First-principles data

PBEsol ΔSCF on r2SCAN geometries run on α-quartz SiO2 in P3221, Mg on Si's site next to S on O's site, charge 0, atom: S with 1 O at 1.74 Å and 1 Si at 2.16 Å, part of the defect (remark: such values missed their lab check, which had only other elements) finished: core-level S 2p binding-energy shift (relative to S on O's site at charge 0) = 1.55 eV
RPBE//rev-vdW-DF2 run on HCO* → CH* + O* on N/Ti-terminated TiN(100) finished: activation barrier from the adsorbed reactant = 0.73 eV
PBE0-D3(BJ) on r2SCAN+rVV10 geometries run on AlN in non-crystalline form, one Kr atom, at one cell's bottleneck, in a ring of 6 Al and 6 N atoms, centred 1.61 Å from the nearest atom of the undisturbed glass, closest contact Kr to Al 2.47 Å (remark: not checked against measurements; a learned potential made the glass; bonds of the glass change; a lower path may be missing) finished: barrier to permeation (highest point of the easiest path through the glass, relative to the free gas) = 8.67 eV, barrier to diffusion (highest point of the easiest path through the glass, relative to the lowest site) = 5.84 eV
ωB97M-V//ωB97X-D3(BJ) run on the gas-phase dissociation GaMe2(OSiH3)⁻ → GaMe(OSiH3)⁻ + CH3 (remark: not checked against measurements) finished: dissociation energy at 0 K = 1.70 eV
HSE06 hybrid DFT run on Al3Zr5C in P63/mcm, no. 193, r2SCAN structure finished: ballistic conductance per area (across the (0001) plane) = 0.778 ×10¹⁵ S/m², ballistic conductance per area (across the (10-10) plane) = 0.231 ×10¹⁵ S/m², ballistic conductance per area (across the (11-20) plane) = 0.231 ×10¹⁵ S/m², ballistic conductance per area (across the (10-11) plane) = 0.630 ×10¹⁵ S/m²
r2SCAN+rVV10 run on single Ru atom on freestanding 1T-HfS2 monolayer with one S vacancy in the top S layer, where it lands from above finished: Bader charge of Ru = -0.43 e, Hirshfeld moment of Ru = 1.61 μB, net spin moment = 2 μB, shortest Ru-S distance = 2.54 Å, shortest Ru-Hf distance = 2.58 Å
r2SCAN+rVV10//rev-vdW-DF2 run on reaction Mo((CH3)3CN)N* → Mo((CH3)3CN)* + N* on Mo/N-terminated β-Mo2N(001) (remark: this method puts whole depositions too far uphill; the program warned about an electronic state) finished: reaction energy (each species adsorbed separately) = 0.54 eV
RPBE//rev-vdW-DF2 run on reaction Mo(EtCp)2* + O* → Mo(cyclo[C(CHCH3)CHCHCHCH])(EtCp)* + OH* on Mo(110) (remark: this method puts whole depositions too far uphill) finished: reaction energy (each species adsorbed separately) = 0.55 eV
LAK on r2SCAN geometries run on InAs (indium arsenide) in F-43m, no. 216, 30° partial dislocation of Shockley type, Burgers vector 1/6⟨112⟩, line along ⟨110⟩, glide plane (111), core structure: glide set, with its core atoms paired along the line, dipole array with cores 21 Å apart (remark: not checked against measurements; the cell has little or no gap, so it may not be converged) finished: line energy (core, elastic and stacking fault parts, mean of the As and In cores) = 0.335 eV/Å
r2SCAN+rVV10 run on Si(111), with one H on each top Si atom, etch step Cl2(g) → Cl (on a further Si) + Cl (on a further Si), with the surface's Si-Si and Si-Si parted (the first reaction of Cl2 near the Si-Si back bond of (*Si)SiCl3; once the site has reacted with 2 HCl), 1.15 nm² cell finished: Cl-Cl distance at the transition state (a bond that the reaction breaks) = 2.44 Å, lower bound on the transition state's imaginary frequency = 319 cm-1
PBEsol on r2SCAN geometries run on Ag atom inserted into amorphous As2Se3, mean over cells' lowest sites (remark: not checked against measurements; a learned potential made the glass; the guest binds to a flaw of the glass in some cells) finished: transition level above valence band (+1/-1) = 0.58 eV
optB88-vdW//rev-vdW-DF2 run on reaction Al(iPr-amd)(C2H5)2* → Al(iPr-amd)(C2H5)* + C2H5* on Al-terminated θ-CuAl2(001), iPr-amd: N,N'-diisopropylacetamidinate (remark: this method puts whole depositions too far uphill) finished: reaction energy (each species adsorbed separately) = -0.61 eV
r2SCAN+rVV10 run on CuInP2S6-type monolayer CuInP2S6, at -2% biaxial strain, in a form with no polar shift, on the polar form's lattice (remark: not checked against measurements) finished: energy relative to the polar form = 183.29 meV per 10-atom cell
B3LYP-D4/C-PCM run on 2nd TS of Si-N scission in SiCN wet etching (etchant H3PO4, water solvent, cluster model Si(OH)3-NHCH3), 3 further explicit waters, etchant at 1 mol/L, associative path; at this point: Si-N breaks and H transfer finished: Si-N distance (bond to the leaving group) = 2.809 Å, magnitude of the imaginary frequency = 68 cm-1
B3LYP-D4/C-PCM run on second intermediate in the aqueous cleavage of the Si-O bond of Si(OH)3-OB(OH)3⁻ (a cluster model of borosilicate glass) by water (helped by H3PO4), 3 further explicit waters, etchant at 1 mol/L, associative path; at this point: adduct finished: Si-O distance (bond to the leaving group) = 1.968 Å
rev-vdW-DF2 run on NH2 adsorbed on Si-terminated ZrSi2(021) (axes c < a < b) finished: net Bader charge on the adsorbate = -0.72 e, work function change on adsorption (one adsorbate per 0.92 nm²) = -0.54 eV, highest harmonic wavenumber of the adsorbate = 3429 cm-1
ωB97M-V/SMD//B3LYP-D4 with no outer waters run on [Sb(NH3)(OH)3]⁰(aq), seesaw, singlet finished: Wiberg bond order from Sb to ammonia = 0.30, lowest Wiberg bond order from Sb to hydroxide = 0.58, highest Wiberg bond order from Sb to hydroxide = 0.66
ωB97M-V/C-PCM//B3LYP-D4 run on the aqueous oxidation of the Si-Si bond of SiH2(SiH3)-SiH3 (a cluster model of silicon) by H2O2 with HCl, 3 further explicit waters, etchant at 1 mol/L, its parts already together, one-step oxidation (remark: this method missed its lab check; the change with temperature is unreliable) finished: log10 of the Eyring rate per bond in s⁻¹ (80 °C, 1 mol/L of preassociated etchant) = -9.7
r2SCAN+rVV10 run on SbI3 on clean Cu(111), coverage 1.14 per nm², reacted: split into Sb (on Cu) and 3 × I (on Cu), 3 I-Sb bonds opened (remark: this method missed its lab check) finished: reactive adsorption energy from the gas (negative if exothermic) = -5.31 eV
a mean-field microkinetic model on RPBE//rev-vdW-DF2 (worse than guessing on published processes) run on thermal ALD of TiSi on Si-terminated TiSi(210) (axes b < c < a) from TiBr4, then SiH4, then H2, doses: 10 Pa for 2 s then 100 Pa for 10 s then 100 Pa for 10 s, with 5 s purges (remark: this model missed its lab check; some by-products' volatility is assumed; no growth of TiSi; that may be false, as this functional puts deposition too far uphill; the amount may depend on the film's assumed reach) finished: net Si growth per cycle (400 °C) = 0.00 atoms/nm², net Ti growth per cycle (400 °C) = 0.00 atoms/nm²
scalar-relativistic CCSD(T) run on an isolated pair of neutral Fe and Bi atoms, lowest electronic state found, relative to the separate atoms (remark: not checked against measurements) finished: interaction energy (0.8 Å apart) = 489.9 eV, interaction energy (0.9 Å apart) = 307.4 eV
r2SCAN-D4//ωB97X-D3(BJ) run on gas-phase dissociative electron attachment e⁻ + AlH(SMe) → Al(SMe) + H⁻ (remark: not checked against measurements) finished: thermochemical threshold energy at 0 K = 1.36 eV
r2SCAN meta-GGA run on hcp hafnium, r2SCAN structure finished: ballistic conductance per area (across the (0001) plane) = 0.575 ×10¹⁵ S/m², ballistic conductance per area (across the (10-10) plane) = 0.509 ×10¹⁵ S/m², ballistic conductance per area (across the (11-20) plane) = 0.518 ×10¹⁵ S/m², ballistic conductance per area (across the (10-11) plane) = 0.522 ×10¹⁵ S/m²
HSE06 hybrid DFT run on monoclinic hafnium oxide in P21/c, no. 14, Ni_Hf defect, charge -2, spin 1, about C1 symmetry, nucleus: O with 3 Hf at 2.10 to 2.19 Å and 1 Ni at 2.20 Å, 2.2 Å from the atom with the most spin finished: principal ¹⁷O hyperfine value (smallest in size) = -12.3 MHz, principal ¹⁷O hyperfine value (middle in size) = -12.3 MHz, principal ¹⁷O hyperfine value (largest in size) = -21.3 MHz, core-polarization part of the isotropic ¹⁷O hyperfine coupling = 1.62 MHz